crystal; space group; system; theory; remark; result
Ca3AuIn3Ge2; P31m; neutral B interstitial, 27-atom cell, from the pure elements; r2SCAN; -; formation energy 3.04 eV
Zr8ZnO9 (zirconium zinc oxide); R3, no. 146; far pair; r2SCAN; -; "lattice parameter a 9.141 Å; c-axis length 19.17 Å; minimum distance between the two zinc atoms 5.278 Å"
intermetallic RhNi3; I4/mmm, no. 139; (100) surface, 3.5 Å film; r2SCAN; -; "DOS near E_F (about ±0.2 eV) 1.232 states/eV per atom; spin polarisation in the vicinity of the Fermi level -75.74 %; largest local magnetic moment (spin contribution) 1.055 μ_B"
Sr3Al2SnO9; P-3m1; -; LDA; doubtful: it includes the strain energy of another functional's geometry; heat of formation -2.84 eV per atom
Mg4CdZnO6 (magnesium cadmium zinc oxide); C2/m, no. 12; -; revPBE0; -; "calculated widest DOS gap near the Fermi level E_F 4.963 eV; calculated occupied-unoccupied gap 4.963 eV"
intermetallic ZrNbMn2; Fm-3m, no. 225; (110) surface, 6.5 Å film; HSE06; -; "DOS near E_F (about ±0.2 eV) 0.580 states/eV per atom; spin polarisation in the vicinity of the Fermi level -32.90 %; largest local magnetic moment (spin contribution) 3.705 μ_B"
Ni6Cu3Sn2Sb (nickel copper tin antimonide); P-3m1, no. 164; -; PET-OMat-S (machine-learned potential); -; "stiffness matrix element C11 231.7 GPa; stiffness matrix element C12 123.0 GPa; stiffness matrix element C13 93.53 GPa; stiffness matrix element C33 261.4 GPa; stiffness matrix element C44 27.36 GPa"
intermetallic Au2AgZn4; R-3m, no. 166; (10-11) surface, 7.4 Å film; r2SCAN; -; DOS near E_F (about ±0.2 eV) 0.308 states/eV per atom
intermetallic Sr2Rh3PtGa4; P-4m2, no. 115; -; r2SCAN+rVV10; -; DOS near E_F (about ±0.4 eV) 0.378 states/eV per atom
BaRu2O6; P-31m; -; PBEsol; -; heat of formation -1.52 eV per atom
Sr2SnS3 (strontium tin sulfide); C2/c, no. 15; (001) surface, 7.9 Å film; PET-OMat-S (machine-learned potential); -; surface energy 0.38 J/m^2
MoReS4 (molybdenum rhenium sulfide); Pmmn, no. 59; 2D sheet, 2 layers; r2SCAN+D3(BJ); -; DOS near E_F (about ±0.2 eV) 0.479 states/eV per atom
InAl4P3Sb2; R3m; (11-20) surface, 4.1 Å film; sX-LDA; -; calculated electronic band gap 2.17 eV
intermetallic TaNb2Ru5; Pbam, no. 55; -; HSE06; -; calculated electronic band gap 0.00 eV
La5AgZn4; P4/mmm; -; r2SCAN; -; volume 26.7 Å³ per atom
SrSeO3; Pnma, no. 62; (100) surface, 6.2 Å film; HSE06; -; "average nearest-neighbor distance ⟨d_NN⟩ 1.871 Å; film thickness (nucleus to nucleus) 4.543 Å; shortest nearest-neighbor distance 1.667 Å"
Eu2Mg4SiGe3; Amm2, no. 38; -; BEEF-vdW; doubtful: it includes the strain energy of another functional's geometry; excess enthalpy over a mechanical mixture of I4/mmm EuMg2Ge2 and I4/mmm EuMg2Si2 2.805 meV/atom
intermetallic ScPtAgIn; F-43m, no. 216; -; PBEsol; without LO-TO splitting; highest optical phonon frequency at Γ 212 cm^-1
intermetallic Cr3Co; -; thin (001)-oriented layer, about 8 Å thick ({110} on the underlying cubic axes), with Cu for the outermost Co; PBEsol; doubtful; WF 4.92 eV
SrPtO3 (strontium platinum oxide); Cmcm, no. 63; (110) surface, 9.2 Å film; HISS+SOC; -; calculated E_g (direct) 2.608 eV
Li4CuNCl2; Immm, no. 71; (010) surface, 14.7 Å film; LDA; doubtful: the smearing may have much effect on the result; ionization potential (IP) 1.60 eV
MgCdZn2O4; Pmm2; neutral Zn vacancy, 32-atom cell; LDA; doubtful: the moment doesn't fit the electron count, so bands are partly filled on this k-mesh; "total magnetization of the cell 1.712 μ_B; largest local magnetic moment (spin contribution) 0.195 μ_B"
In4Ga4SeTe7; Pm; Ge substituting for Ga (site 2 of 4), 1 in 8; HSE06+D3(BJ); -; calculated occupied-unoccupied gap 0.000 eV
Ge3Cl8; P21/c; -; r2SCAN+rVV10; -; "density ρ 3.120 g/cm3; average nearest-neighbor distance ⟨d_NN⟩ 2.329 Å; lattice parameter a 6.932 Å; unit-cell parameter b 6.271 Å; c-axis length 13.12 Å; conventional unit cell angle β 110.7 deg"